Computed values

crystal & symmetry & system & functional & remark & result & observed \\
\hline
SiO2 & C2/c & Te substituting for Si (site 1 of 2), 1 in 12 & DFT-HSE06 & - & theoretical max. energy gap near E$_F$ 5.293 eV; theoretical gap between the highest occupied and lowest unoccupied levels 5.293 eV & undoped SiO2 (phase not stated): band gap 8.95 eV \\
rhombohedral Ba$_3$UAgS$_6$ & R$\bar{3}$c, no. 167 & Zn replacing Ag ($\mathrm{Zn_{Ag}}$), substitution level 1/4 & DFT-PBEsol & - & net spin magnetisation per cell 5 μB; largest local spin magnetic moment μ$_{spin}$ 1.285 μB & - \\
rhombohedral CaLaTi$_2$O$_6$ & R32, no. 155 & neutral Ca on the La site ($\mathrm{Ca_{La}}$), 40-atom supercell & DFT-PBEsol & - & average outward breathing displacement of the defect's nearest neighbours -0.032 Å; maximum displacement of a host atom from its unrelaxed position 0.034 Å & - \\
triclinic Ga$_{14}$Se$_7$Bi$_2$Te$_{12}$ & P1, no. 1 & long dopant–dopant distance & WC & doubtful: it includes the strain energy of another functional's geometry & E(pair) − E(isolated defects) -0.004 eV & - \\
CuBiO$_3$ & - & slab cut parallel to the (100) plane, around 10 Å in thickness, indices relative to the ordered structure's axes, outermost Bi exchanged for P & DFT-HSE06 & doubtful & E$_{vac}$ − E$_{CBM}$ 6.68 eV & - \\
tetragonal MgTi$_2$Nb(110) surface & P4/mmm, no. 123 & thickness t = 4.7 Å & DFT-r2SCAN & - & mean distance to the closest neighbouring atom 2.633 Å; distance between the top and bottom atomic planes of the slab 3.718 Å; separation of the closest pair of atoms 2.528 Å & - \\
hexagonal TiW$_2$NbSe$_8$ & P$\bar{6}$m2, no. 187 & In replacing W ($\mathrm{In_{W}}$), 25% In doping & optPBE-vdW & - & electronic density of states near the Fermi level (within about 0.4 eV) 0.435 states/eV per atom & - \\
Rh7Ga & Fm-3m & Sn substituting for Ga, 1 in 4 & r2SCAN+SOC & - & electronic density of states near the Fermi level (within about 0.4 eV) 1.002 states/eV per atom & - \\
MgLaSc2Pd4 & R-3m & - & r2SCAN+D3(BJ)-ATM & - & electronic density of states near the Fermi level (within about 0.2 eV) 0.651 states/eV per atom & - \\
tetragonal MnAg$_3$Se$_4$(100) surface & I$\bar{4}$2m, no. 121 & thickness t = 11.7 Å & DFT-PBEsol & - & surface energy γ 0.17 J/m^2 & - \\
rocksalt lutetium monosulfide & Fm$\bar{3}$m, no. 225 & Cl replacing S ($\mathrm{Cl_{S}}$), 25% Cl doping & DFT-PBEsol & - & lattice parameter a 5.310 Å; average of the 6 shortest interatomic distances from the doping site 2.678 Å; volume change per atom 0.185 % & - \\
tetragonal Ta$_2$NbW$_2$Mo & I4mm, no. 107 & - & DFT-PBEsol & - & V/N 16.4 A^3/atom & - \\
gadolinium monosilicide & - & slab cut parallel to the (010) plane, thickness of about 8 Å, with substitution of the outermost Gd by La & DFT-HSE06 & - & theoretical band gap E$_g$ 0.00 eV & - \\
tetragonal PtNi$_3$Si$_2$ & P4mm, no. 99 & - & DFT (LDA) & - & electronic density of states near the Fermi level (within about 0.4 eV) 0.248 states/eV per atom & - \\
tetragonal Hf$_2$FeIn(110) surface & P4/mmm, no. 123 & thickness t = 10.7 Å & mBEEF & - & electronic density of states near the Fermi level (within about 0.2 eV) 0.692 states/eV per atom & - \\
trigonal PdNi & P3m1, no. 156 & - & DFT-PBEsol & - & min. optical phonon freq. at Γ (imag. as negative) 72.39 1/cm & - \\
monoclinic LaO$_2$(010) surface & C2/m, no. 12 & thickness t = 8.2 Å & DFT-HSE06 & - & theoretical minimum direct energy gap 3.769 eV & - \\
Pb3Se2Te & P-3m1 & (11-20) surface, 6.6 Å film & DFT-PBEsol & - & workfunction 4.37 eV & - \\
tetragonal ditungsten boride & I4/mcm, no. 140 & Zr replacing W ($\mathrm{Zr_{W}}$), substitution level 1/16 & DFT-PBEsol & - & electronic density of states near the Fermi level (within about 0.4 eV) 0.516 states/eV per atom & - \\
monoclinic Ti$_2$Sn$_3$S$_4$Se$_6$ & Cm, no. 8 & - & HSE06+D3(BJ) & - & theoretical minimum direct energy gap 1.233 eV & - \\
CoMnS3 & P21/m & (010) surface, 6.5 Å film & DFT-PBEsol & doubtful & surface energy γ 0.78 J/m^2 & - \\
Cu2GaBSeS3 & Cc & - & DFT-r2SCAN & - & crystal density 4.654 g/cm³; mean distance to the closest neighbouring atom 2.082 Å; lattice parameter a 10.04 Å; b-axis length 7.374 Å; c 7.381 Å; cell angle beta (conventional cell) 90.61 ° & - \\
monoclinic CoNi$_2$Al$_4$(100) surface & C2/m, no. 12 & thickness t = 8.8 Å & DFT-PBEsol & doubtful: the k-mesh, or the interpolation on it, may be too coarse & workfunction 4.29 eV & - \\
tetragonal HfFeGa$_5$ & P4/mmm, no. 123 & - & DFT-PBEsol & - & electronic density of states near the Fermi level (within about 0.4 eV) 0.398 states/eV per atom & - \\